Simulation summary

CuH (P63mc), holes | HSE06 + spin-orbit coupling | maximum PF/τ at 300 K with a Seebeck coefficient of at least 100 μV/K in magnitude: 18 ×10¹⁰ W/(m K² s)